Computed values

1. Mg8ZnGa2 (Immm): r2SCAN meta-GGA hyperbolic bandwidth 0.00 eV, average interband contribution to Im(ε) in the 800–2500 nm range 48